Q: What does r2SCAN+rVV10 give for a cubic YN(100)/cubic Li2AgSb(100) stack?
A: The work of separation is 1.14 J/m², the shortest distance across is 1.98 Å and the interface dipole is -0.48 eV.

Q: What does r2SCAN+rVV10 give for Os(0001) on Mo2C(110) (ζ-Fe2N structure)?
A: The work of separation is 4.94 J/m², the work of adhesion (at most twice the metal's surface energy) is 4.94 J/m², the contact angle is 69 degrees and the spacing is 1.83 Å.

Task: estimate the r2SCAN+rVV10 result for a hexagonal BaAg5(0001)/cubic BAs(111)B stack.
Answer: shortest distance across 2.53 Å

Q: What does r2SCAN+rVV10 give for a TaN(10-10) [P-6m2]/trigonal Te(10-10) stack (remark: this method failed a lab check: work of separation)?
A: The work of separation is 0.47 J/m².

Task: estimate the r2SCAN+rVV10 result for a rock-salt HoAs(100)/β-BaCu4S3(010) stack.
Answer: shortest distance across 2.39 Å and interface dipole 1.66 eV

Task: estimate the r2SCAN+rVV10 result for P213 PtAl(111) on P4/mbm Nb3B2(100).
Answer: work of separation 4.62 J/m², shortest distance across 2.20 Å and contact potential 0.69 eV

Q: What does a dielectric-dependent hybrid + SOC give for the β-Al0.25In0.25Ga1.5O3/β-(AlxGa1−x)2O3 (x = 0.125) interface, (010) orientation, at the in-plane lattice constant of β-Ga2O3 (remark: this method failed a lab check: barrier for holes)?
A: The hole barrier from the first layer into the second is -0.010 eV.

Task: estimate the r2SCAN with HSE06 band edges result for the Si(001)/Zr2Ga interface (remark: this method failed its lab check).
Answer: electron barrier 0.42 eV and hole barrier 0.70 eV

Q: What does dielectric-dependent PBE0 give for amorphous Si1O0.8N0.8 on GaN (remark: a learned potential made the glass)?
A: The calculated insulator gap is 6.428 eV.

Q: What does r2SCAN+rVV10 with HSE06 band edges give for a Bi(0001) coating on BaWO4(001)?
A: The electron barrier is 2.55 eV.

Q: What does HSE06 + SOC give for the InAs1−xPx (x = 0.625)/In0.375Ga0.625As0.9375P0.0625 interface, (001) orientation, at the in-plane lattice constant of InP?
A: The electron barrier from the first layer into the second is -0.089 eV, the hole barrier from the first layer into the second is -0.223 eV, the calculated first layer's gap is 0.956 eV and the calculated second layer's gap is 0.644 eV.

Q: What does r2SCAN+rVV10 give for an orthorhombic MoP2(111)/hexagonal PtSb(10-10) stack?
A: The work of separation is 1.23 J/m², the shortest distance across is 2.29 Å and the contact potential is 0.19 eV.